First-principles data

Q: What does DFT (PBEsol) give for a single W adatom on two layers of pseudomorphic Cu on Rh(111) (remark: the same calculation in r2SCAN+rVV10 missed its lab check on metal adatoms; a lower site may have been missed; functionals disagree on its spin; the added element's arrangement is assumed; one such structure, met by chance)?
A: The adsorption energy referenced to the free atom, for the incorporated or reconstructed state is -6.165 eV.

Q: What does r²SCAN+rVV10 give for a single Mo adatom on monolayer WS2 under 3% of biaxial tension (remark: this method missed its lab check on metal adatoms; one such structure, met by chance)?
A: The adsorption energy referenced to the free atom, for the incorporated or reconstructed state is -1.987 eV.

Task: estimate the DFT (PBEsol) result for a single W_ad on W-substituted Cu(100) (top-layer W atomic fraction 0.25) (remark: the same calculation in r2SCAN+rVV10 missed its lab check on metal adatoms; a lower site may have been missed; probably depends on the cell's size; the added element's arrangement is assumed; one such structure, met by chance).
Answer: adsorption energy referenced to the free atom, for the incorporated or reconstructed state -9.003 eV

Q: What does DFT (PBEsol) give for a lone Mo adatom on two epitaxial Cu monolayers strained to the in-plane lattice of the underlying Pt(111) (remark: the same calculation in r2SCAN+rVV10 missed its lab check on metal adatoms; functionals disagree on its spin; the added element's arrangement is assumed; one such structure, met by chance)?
A: The adsorption energy referenced to the free atom, for the incorporated or reconstructed state is -4.417 eV.